Computed values

Ta<sub>3</sub>Ru<sub>5</sub>B<sub>2</sub>(110) slab in P4/mbm, tetragonal, outermost layer B, subsurface TaRu<sub>2</sub>; r2SCAN meta-GGA; work function 4.47 eV